Simulation summary

Formula & Space group & Functional & Remark & Result \\
\hline
LiBaGaBi2 & I-4m2 & DFT (r2SCAN) & - & energy of formation -0.67 eV per atom \\
Sc2ZrRu3Si3 & Amm2 & PET-MAD-S 1.6 (machine-learned potential) & - & lowest optical phonon at the zone centre (negative if imaginary) 140.1 cm⁻¹ \\
SrNiCuZn & R3m & hybrid DFT (HSE06) & doubtful: it includes the strain energy of another functional's geometry & energy of formation -0.14 eV per atom \\
Cs2PtCl2Br2 & Pmm2 & LAK & - & volume 39.4 Å³ per atom \\